r2SCAN gives an H atom (of a hydroxyl; nearest O at 0.968 and 2.64 Å; its O has Ga at 2.03 Å (which has 5 O), In at 2.26 Å (6 O), Zn at 2.38 Å (5 O)) at interstitial H (charge +1; as a hydroxyl; nearest metals Ga at 2.5 Å, Zn at 2.7 Å, Zn at 2.7 Å, In at 2.8 Å and Zn at 2.8 Å) in InGaZnO4 (amorphous, quench rate = 3 K/ps) (remark: such values missed their lab check, which had only other elements; a learned potential made the glass) a quadrupole coupling C_Q of ²H of 0.299 MHz and a field-gradient asymmetry η of 0.02.